According to r2SCAN, Cu on Hf's site in HfSiO4 (I41/amd) has a nearest-neighbour Cu–O distance, charge state +1 of 1.95 Å, a Δr(Cu) from the lattice site, q = +1 of 0.43 Å, a nearest-neighbour Cu–O distance, charge state -1 of 2.02 Å, a Δr(Cu) from the lattice site, q = -1 of 0.37 Å, a nearest-neighbour Cu–O distance, charge state -2 of 2.06 Å and a Δr(Cu) from the lattice site, q = -2 of 0.07 Å.